Formula & System & Theory & Remark & Result \\
\hline
H-terminated Si(100)-(2×1) (one H per dimer atom) & etch step (*Si)2(*SiH)SiF + HF(g) → (*Si)(*SiH)SiF2 + *SiH (HF breaking the Si-Si back bond; biaxially strained by +2%), 1.23 nm² cell & transition-state theory on HSE06-D3(BJ)//r²SCAN+rVV10 with a ωB97M-V cluster correction & r2SCAN+rVV10 missed its lab check on barriers & base-10 logarithm of the reaction rate in s⁻¹ per unoccupied site, starting from the gaseous reactant at 1 Torr and 25 °C -18.9; base-10 logarithm of the reaction rate in s⁻¹ per unoccupied site, starting from the gaseous reactant at 1 Torr and 250 °C -9.5; base-10 logarithm of the reaction rate in s⁻¹ per unoccupied site, starting from the gaseous reactant at 1 Torr and 600 °C -4.4; log10 of the forward rate constant (s⁻¹) at 25 °C, starting from the adsorbed reactant -14.9; log10 of the forward rate constant (s⁻¹) at 250 °C, starting from the adsorbed reactant -3.4; log10 of the forward rate constant (s⁻¹) at 600 °C, starting from the adsorbed reactant 2.8 \\
OH-terminated α-cristobalite SiO₂(101), 4.9 single SiOH/nm² & reaction O-AlMe2* + H → O-AlMe* + CH4 (ligand's removal by a hydrogen atom; following O-H* + AlMe3 → O-AlMe2* + CH4; the grafted Al is bonded to one O and one OH of the surface), 1.63 nm² cell & transition-state theory on HSE06-D3(BJ)//r²SCAN+rVV10 & not checked against measurements & log₁₀ of the rate of crossing the barrier from the gas, per free site, in s⁻¹, at p = 1 Torr and T = 100 °C -6.6; log₁₀ of the rate of crossing the barrier from the gas, per free site, in s⁻¹, at p = 1 Torr and T = 200 °C -4.3; log₁₀ of the rate of crossing the barrier from the gas, per free site, in s⁻¹, at p = 1 Torr and T = 300 °C -2.8; log₁₀ of the rate of crossing the barrier from the gas, per free site, in s⁻¹, at p = 1 Torr and T = 400 °C -1.7 \\
Si(001)-(2×1)-Cl surface & reaction PH3(g) + Cl* → PH2* + HCl(g) (exchange with a surface group; the two bonds swap partners) at a surface Ge atom next to Si, 2.36 nm² cell & transition-state theory on HSE06-D3(BJ)//r²SCAN+rVV10 & not checked against measurements & log₁₀ of the rate of crossing the barrier from the gas, per free site, in s⁻¹, at p = 1 Torr and T = 400 °C -1.3; log₁₀ of the rate of crossing the barrier from the gas, per free site, in s⁻¹, at p = 1 Torr and T = 600 °C -0.4; log₁₀ of the rate of crossing the barrier from the gas, per free site, in s⁻¹, at p = 1 Torr and T = 800 °C 0.2; log₁₀ of the rate of crossing the barrier from the gas, per free site, in s⁻¹, at p = 1 Torr and T = 1000 °C 0.6 \\
adsorbate-free Ge(100)-p(2×2), buckled dimers & etch step CF4(g) → CF3 (on 1 Ge) + F (on 1 Ge) (CF4 breaking its C-F bond), 1.28 nm² cell & transition-state theory on rev-vdW-DF2//r²SCAN+rVV10 & not checked against measurements & log10 of the rate per vacant site in s⁻¹ for barrier crossing from the gas phase, 1 Torr and 25 °C -17.9; log10 of the rate per vacant site in s⁻¹ for barrier crossing from the gas phase, 1 Torr and 250 °C -8.6; log10 of the rate per vacant site in s⁻¹ for barrier crossing from the gas phase, 1 Torr and 600 °C -3.4; base-10 logarithm of the forward rate constant in s⁻¹ at 25 °C, with the adsorbed state as the initial state -9.9; base-10 logarithm of the forward rate constant in s⁻¹ at 250 °C, with the adsorbed state as the initial state 0.0 \\
clean Si₀.₇₅Ge₀.₂₅(001)-(2×1), coherently strained to the Si lattice constant (−1.0%) & reaction SiH2Cl2(g) → SiHCl2* + H* (dissociative adsorption; SiHCl2 goes to the Ge atom and H to the Si atom) at the two atoms of one dimer (bare Si and bare Ge), 2.36 nm² cell & transition-state theory on rev-vdW-DF2//r²SCAN+rVV10 & r2SCAN+rVV10 missed its lab check on barriers; one random arrangement of the alloy & log₁₀ of the rate of crossing the barrier from the gas, per free site, in s⁻¹, at p = 1 Torr and T = 400 °C 0.6; log₁₀ of the rate of crossing the barrier from the gas, per free site, in s⁻¹, at p = 1 Torr and T = 600 °C 0.8; log₁₀ of the rate of crossing the barrier from the gas, per free site, in s⁻¹, at p = 1 Torr and T = 800 °C 1.1; log₁₀ of the rate of crossing the barrier from the gas, per free site, in s⁻¹, at p = 1 Torr and T = 1000 °C 1.2; base-10 logarithm of the rate constant (s⁻¹) at 400 °C, with the adsorbed state as the initial state 8.4; base-10 logarithm of the rate constant (s⁻¹) at 600 °C, with the adsorbed state as the initial state 9.2 \\
4H-SiC (000-1) surface with the remaining sites H-covered & reaction SiCl4(g) → SiCl3* + Cl* (dissociative adsorption) at two neighbouring top atoms (bare C and bare C), 0.98 nm² cell & transition-state theory on RPBE//r²SCAN+rVV10 & r2SCAN+rVV10 missed its lab check on barriers; a spin crossing wasn't calculated & log₁₀ of the rate of crossing the barrier from the gas, per free site, in s⁻¹, at p = 1 Torr and T = 1100 °C -3.6; log₁₀ of the rate of crossing the barrier from the gas, per free site, in s⁻¹, at p = 1 Torr and T = 1350 °C -2.6; log₁₀ of the rate of crossing the barrier from the gas, per free site, in s⁻¹, at p = 1 Torr and T = 1600 °C -1.9 \\
Cu(111) clean surface & reaction BCl3 → BCl2* + Cl* (dissociative adsorption), 0.88 nm² cell & transition-state theory on rev-vdW-DF2//r²SCAN+rVV10 & r2SCAN+rVV10 missed its lab check on barriers & log₁₀ of the rate of crossing the barrier from the gas, per free site, in s⁻¹, at p = 1 Torr and T = 100 °C 3.7; log₁₀ of the rate of crossing the barrier from the gas, per free site, in s⁻¹, at p = 1 Torr and T = 200 °C 3.4; log₁₀ of the rate of crossing the barrier from the gas, per free site, in s⁻¹, at p = 1 Torr and T = 300 °C 3.2; log₁₀ of the rate of crossing the barrier from the gas, per free site, in s⁻¹, at p = 1 Torr and T = 400 °C 3.1; base-10 logarithm of the rate constant (s⁻¹) at 100 °C, with the adsorbed state as the initial state 10.7; base-10 logarithm of the rate constant (s⁻¹) at 200 °C, with the adsorbed state as the initial state 11.2 \\
clean GaAs(001)-β2(2×4) & reaction PH3(g) → PH2* + H* (dissociative adsorption) at the two atoms of one dimer (bare As and bare As), the dimer is a top one, 2.55 nm² cell & transition-state theory on ωB97M-V//r²SCAN+rVV10 & r2SCAN+rVV10 missed its lab check on barriers & log₁₀ of the rate of crossing the barrier from the gas, per free site, in s⁻¹, at p = 1 Torr and T = 400 °C -6.0; log₁₀ of the rate of crossing the barrier from the gas, per free site, in s⁻¹, at p = 1 Torr and T = 550 °C -4.5; log₁₀ of the rate of crossing the barrier from the gas, per free site, in s⁻¹, at p = 1 Torr and T = 700 °C -3.3; base-10 logarithm of the rate constant (s⁻¹) at 400 °C, with the adsorbed state as the initial state -1.0; base-10 logarithm of the rate constant (s⁻¹) at 550 °C, with the adsorbed state as the initial state 1.4; base-10 logarithm of the rate constant (s⁻¹) at 700 °C, with the adsorbed state as the initial state 3.1 \\